First-principles data

With CCSD(T)//ωB97X-D3(BJ), we obtain for the gas-phase dissociative ionization e⁻ + VO(NH2)2 → V(NH2)2 + O⁺ + 2 e⁻ (remark: not checked against measurements; a large triples correction) a thermochemical threshold at 0 K of 20.49 eV.